DFT results

Within PBE0-D3(BJ)/SMD//B3LYP-D4, the reaction of Si(OCH₃)₂(CH₂CH₂CH₃)-OCH₃ with the OH⁻ ion in water that breaks the Si-O bond (associative pathway, 3 additional explicit waters, etchant concentration 1 mol/L) (remark: this method missed its lab check) is found to have a Gibbs free energy of association of the separated reactants into the reactant complex at 25 °C of 36.6 kJ mol⁻¹, a ΔG‡(TS1) vs. separated reactants (Si–O formation, 25 °C) of 86.7 kJ mol⁻¹, a free energy of the adduct intermediate relative to the isolated reactants at 25 °C of 42.4 kJ mol⁻¹, a ΔG(separated reactants → TS2) for Si–O bond cleavage with transfer of hydrogen at 25 °C of 63.3 kJ mol⁻¹ and a relative free energy of the product complex (PC) at 25 °C, with the sum of the isolated reactants set to zero of -3.5 kJ mol⁻¹. Within B3LYP-D4/C-PCM, the second intermediate in the aqueous cleavage of the Si-Sn bond of SiH3-SnH3 (a cluster model of SiGeSn) by F⁻ (3 further explicit waters, etchant at 1 mol/L, associative path; at this point: with the bond broken and a new group on the center) is found to have a distance between the central Si and the leaving Sn of 3.677 angstrom, a Si–F bond distance (new bond) of 1.713 angstrom and a ∠(new ligand–central atom–leaving group) of 174 deg. [NbO(O₂)(OH)₂(H₂O)₂]⁻ dissolved in water (distorted pentagonal bipyramidal, singlet, ligand bound by 2 O; ligand, in any protonation state: peroxide) was studied in ωB97M-V/SMD//B3LYP-D4 with no outer waters, where its Nb–O(ligand) WBI equals 0.67, its Wiberg bond index between niobium and the oxo oxygen equals 1.69, its WBO(Nb–OH) equals 0.61, its smallest Wiberg bond order among the Nb–OH2 bonds equals 0.15 and its max Wiberg BO for Nb–aqua bonds equals 0.26. pseudomorphic Ru on Cu(100) was studied in r²SCAN+rVV10, where its epitaxial strain relative to fcc (100) at the same volume per atom (positive = tensile) equals -5.5 %. Within one-shot HSE06 on r²SCAN+rVV10 orbitals and geometries, a free-standing (111) film of 5 cation layers cut from monoclinic (P21/c) HfO2 (with 4 H2O taken up on each face per 49 Å² cell) (remark: the same calculation in r2SCAN+rVV10 missed its lab check) is found to have a surface energy γ (mean of both faces, relative to the crystal and free H2O at 0 K) of -0.1 J m⁻² and a binding energy per adsorbed H₂O relative to the pristine film (negative for favorable binding) of -1.073 eV. Within PBEsol on r²SCAN geometries, shear displacement of 1/3[21̄1̄0] across the (011̄0) slip plane in TiSi₂ (titanium disilicide) (P6₂22) (cut between adjacent atomic planes with a spacing of 0.66 Å) (remark: not checked against measurements) is found to have an unstable stacking energy, atoms relaxed laterally as well as along the fault normal of 2124 mJ/m². Within RPBE, the Σ53 (6-41)[11-2] symmetric tilt grain boundary in rock-salt TiN (remark: not checked against measurements) is found to have a work of separation (W_sep) of 2.27 J m⁻². F at the N position (F_{N}) in GaN (gallium nitride) (neutral, off-site F, vacancy–interstitial-like, defect concentration 1×10²⁰ cm⁻³, directionally averaged) was studied in PBEsol (partly with r²SCAN force constants) + T-matrix and Boltzmann transport (remark: the same calculation in r2SCAN missed its lab check), where its lattice thermal conductivity κL at 300 K in the mass-only approximation for defect scattering equals 224 W/(m K) and its κL (300 K, defect IFC perturbation only) equals 76.2 W/(m K). Within r²SCAN on r²SCAN+rVV10 geometries, a Sr atom (bonded to 10 C) of gaseous bis(pentamethylcyclopentadienyl)strontium (Sr(C5Me5)2) (one molecule in free space) is found to have a net Bader charge of the strontium atom in the ground state of 1.50 e and a Bader atomic charge q(Sr) in the core-hole final state, hole charge counted of 1.88 e. the protonolysis reaction TaCl₅ + (CH₃)₃CNH₂ → Ta((CH₃)₃CNH)Cl₄ + HCl in the gas phase was studied in ωB97X-D3(BJ), where its change in entropy from reactants to products at 298 K and 1 bar equals -19.3 J/(mol K) and its zero-point energy difference (products minus reactants) equals -13.0 kJ mol⁻¹. gaseous Al2C12H38N4 in the saturated vapor over solid Al(tmeda)H3 (chain polymer in P21/c, Z(primitive) = 4) was studied in r²SCAN+rVV10//rev-vdW-DF2 (remark: the same calculation in rev-vdW-DF2 missed its lab check on differences between like compounds; melting and decomposition are ignored), where its mole fraction in the saturated vapor at a total pressure of 1 Torr equals 1.9e-05. wurtzite-structure Al₀.₇₅Sc₀.₂₅N with 6.25% cation-site occupancy by hafnium and 2.08% charge-compensating metal-site vacancies ((0001) layer biaxially strained by 0%, one quasi-random Al₃₂Sc₁₂Hf₃N₄₈ structure, one polar domain) was studied in r2SCAN meta-GGA (remark: not checked against measurements), where its stiffness matrix element C11 equals 305 GPa, its stiffness matrix element C12 equals 150 GPa, its stiffness matrix element C13 equals 125 GPa, its stiffness matrix element C33 equals 219 GPa and its stiffness matrix element C44 equals 107 GPa. Within ωB97M-V//PBE0-D3(BJ), the gas-phase reaction InCpMe2 → InMe2 + Cp (remark: not checked against measurements) is found to have a BDE_298 of 255.8 kJ mol⁻¹, a Gibbs energy change on reaction at 298 K and 1 bar of 198 kJ mol⁻¹, a Gibbs energy change on reaction at 500 K and 1 bar of 159 kJ mol⁻¹ and a Gibbs energy change on reaction at 700 K and 1 bar of 120 kJ mol⁻¹. Within r²SCAN+rVV10//PBE0-D3(BJ), the gas-phase reaction SiBr2(CH3)2 → SiBr2CH3 + CH3 (remark: not checked against measurements) is found to have a ΔH_rxn at 298 K of 352.0 kJ mol⁻¹. Within ωB97M-V//ωB97X-D3(BJ), gaseous CHFCl (name: chlorofluoromethyl radical) is found to have a cation relaxation energy (E_relaxed − E_neutral geometry) of -0.87 eV and a change in anion energy upon geometry optimization from the neutral structure of -1.05 eV. Within r²SCAN with semicore states, an O atom (bonded to 1 In and 2 Ga at 1.84 to 2.19 Å) in amorphous phase of In-Ga-Zn-O with 1:3:2 cation stoichiometry (pristine, quenched model 5) (remark: such values missed their lab check; a learned potential made the glass) is found to have an oxygen-17 quadrupolar coupling C_Q of 4.35 MHz.